{"compound": "Ba5Ta4O15", "space_group": "P-3m1", "system": "Si substituting for O (site 3 of 3), 1 in 15", "method": "TASK", "remark": "doubtful: the moment doesn't fit the electron count, so bands are partly filled on this k-mesh", "total magnetization of the cell [μB]": 1.509, "maximum atom-resolved spin moment [μB]": 0.436}
{"compound": "Sc4AlN5", "space_group": "I4/m", "system": "neutral N vacancy (next to 2 Al and 4 Sc), 30-atom cell", "method": "HSE06 hybrid DFT", "remark": "doubtful", "total magnetization of the cell [μB]": 0.249, "maximum atom-resolved spin moment [μB]": 0.017}